Computed values

## w-AlN, point defect Ni_Al, charge -1, spin 1, about Cs symmetry, nucleus: N with 3 Al at 1.85 Å and 1 Ni at 2.03 Å, 2.03 Å from the atom with the most spin
r²SCAN on HSE06 geometries results
quadrupole coupling eQVzz/h of ¹⁴N: 0.82 MHz
net spin on the atom (in its Voronoi cell): 0.085 electrons

## wurtzite GaN, nearest-neighbor Zn_Ga–Cd_Ga pair, charge -1, spin 1/2, about C1 symmetry, nucleus: N with 2 Ga at 1.91 to 1.92 Å, 1 Zn at 2.01 Å and 1 Cd at 2.22 Å, with the most spin
r²SCAN on HSE06 geometries results
quadrupole coupling eQVzz/h of ¹⁴N: 3.28 MHz
net spin on the atom (in its Voronoi cell): 0.488 electrons

## hexagonal BN, nearest-neighbor V_N–C_N pair, at the measured lattice, charge +1, spin 1/2, about Cs symmetry, nucleus: N with 3 B at 1.41 to 1.49 Å, 2.5 Å from the atom with the most spin
r²SCAN on HSE06 geometries results
quadrupole coupling eQVzz/h of ¹⁴N: -0.76 MHz
net spin on the atom (in its Voronoi cell): 0.061 electrons